First-principles data

We ran r2SCAN+rVV10 on Mg₂GeO₄ [Imma, orthorhombic] and found that its density is 4.32 g/cm³, its energy above competing phases is 9 meV/atom and its cohesive energy is 5.34 eV/atom. Measurements on Mg2GeO4 (olivine, Pnma) find a density of 4.029 g/cm³ (single crystal, 298 K). We ran G0W0@r2SCAN (with r2SCAN's spin-orbit coupling added) on ordered Hg₀.₅Cd₀.₂₅Zn₀.₂₅Se₀.₂₅S₀.₇₅ [Cm, monoclinic] and found that its calculated least direct gap by G0W0 with spin-orbit coupling is 1.21 eV and its calculated excess of the least direct gap over the band gap by G0W0 with spin-orbit coupling is 0.00 eV. We ran r2SCAN meta-GGA on Na₃Pt₅ [P4/mmm, tetragonal] and found that its volume is 16.2 Å³/atom. When ZnBeTe₂(160) [Pmn2₁, orthorhombic] is calculated with r2SCAN meta-GGA, the surface energy is 0.30 J/m2. When perovskite CaFeO₃ [Pnma, orthorhombic] is calculated with r2SCAN+U, the bulk modulus is 172 GPa. We ran r2SCAN meta-GGA on LiAlGeSiN4 [Pc] and found that its density is 3.88 g/cm³, its energy above competing phases is 13 meV/atom and its cohesive energy is 5.17 eV/atom. We ran r2SCAN meta-GGA on Ba2ZrNbO6 [R-3] and found that its net moment is 0.00 μB/atom. When Tl₃CaCdTa₃O₁₄ [R3̄m, rhombohedral] is calculated with r2SCAN+rVV10, the density is 8.84 g/cm³ and the cohesive energy is 5.69 eV/atom.